ClOF3 (space group P212121)
functional: r2SCAN+rVV10
magnetic moment: 0.00 μ_B/atom